Simulation summary

Formula  Symmetry  Case  Method  Remark  Result
Ti3Ta2NbRu6  P4mm  neutral Ru vacancy (next to 2 Nb and 6 Ti), 24-atom cell, from the pure elements  HSE06  doubtful: it includes the strain energy of another functional's geometry  formation energy 2.15 eV
SiTe  Cmc21  sheet, 3 layers  PET-OMat-S+D3(BJ) (machine-learned potential)  -  cleavage energy 0.45 J/m^2